Computed values

| Crystal | Symmetry | Theory | Mean longitudinal polar phonon [meV] |
|---|---|---|---|
| NaInS2 | R-3m | r2SCAN | 37 |